## orthorhombic ZrTiN2 (Pmmn, orthorhombic), (0 1 0) facet, 8.8 Å thin film
DFT-PBEsol results
average nearest-neighbor distance: 2.108 angstrom
height difference between the highest and lowest nuclei in the film: 6.728 angstrom
shortest interatomic distance: 2.019 angstrom